{"compound": "orthorhombic Pd3Ag2Sb", "space_group": "Cmmm, No. 65", "method": "r2SCAN meta-GGA", "density [g/cm³]": 10.82, "⟨d_NN⟩ [Å]": 2.752, "lattice parameter a [Å]": 4.352, "b [Å]": 12.90, "lattice parameter c [Å]": 3.590, "mean distance d_avg of the 12 nearest atoms from the Sb site [Å]": 2.890}